r2SCAN run on stannite Ag2CdSnS4 finished: calculated largest energy gap near the Fermi level = 0.643 eV, calculated E_gap (HOMO-LUMO) = 0.643 eV
HSE06 run on Ni6Co5Pt [Pm] (remark: doubtful: it includes the strain energy of another functional's geometry) finished: E_mix (ref. NiPt and NiCo, both P2/m) = -7.708 meV atom⁻¹